Calculated properties

alpha-Ta5Si3 in I4/mcm
functional: r²SCAN
density: 13.00 g/cm³
energy above competing phases: -61 meV/atom
cohesive energy: 7.39 eV/atom
states at Fermi level: 0.33 per eV per atom
experiment: density 13.06 g/cm³ (X-ray)

Ba2GaAl3Si4 in P-4m2
functional: r²SCAN
formation energy: -0.3 eV/atom

AuLiP$_2$Sr$_2$ in #187, start: HSE06
functional: GW (G₀W₀@HSE06)
calculated band gap: 0.3 eV

KNa5O3 in P3m1
functional: HSE
calculated least direct gap: 2.64 eV
density: 2.38 g/cm³
energy above competing phases: 32 meV/atom